amorphous HfO2 with 6.7 OH per nm², C atom (bonded to 3 H and C; one of 2 alike) of intact adsorbed acetylacetone (enol), coverage 0.84 per nm² by PBEsol ΔSCF on r2SCAN+rVV10 geometries (remark: not checked against measurements; one small patch, and a learned potential made the glass) → C 1s core-level shift relative to C bonded to 3 H and C in gas-phase Hacac, averaged over 2 such atoms -1.18 eV